Computed values

[AFQMC on the volume (against r2SCAN)] monoclinic LuZrO3F [P21]: auxiliary-field quantum Monte Carlo correction to the volume = 0.7 %
[AFQMC on the volume (against r2SCAN+rVV10)] rock-salt CaTe [Fm-3m]: auxiliary-field quantum Monte Carlo correction to the volume = 1.3 %